- Sn7Ge15IrO44(PO4) (P1, No. 1): r2SCANh formation energy ΔEcp relative to the most competing phases 91 meV per atom